Calculated properties

formula; system; theory; ionization potential [eV]
hafnium nitride bromide (HfNBr); sheet, biaxial in-plane strain ε = +3%; revTPSS; 6.35